compound, system, functional, remark, ¹³⁹La Fermi contact hyperfine coupling [MHz], axial component T of the ¹³⁹La A-tensor (A∥ = a_iso + 2T) [MHz]
hexagonal La2O3, "Al–N defect pair (Al_{La}–N_{O}), charge +2, spin 1/2, on the O site with 4 La at a mean 2.39 Å, about C1 symmetry, nucleus: La with 7 O at 2.32 to 2.78 Å, 3.54 Å from the atom with the most spin", r2SCAN on HSE06 geometries, the isotropic part lacks core polarization, 13.1, 4.01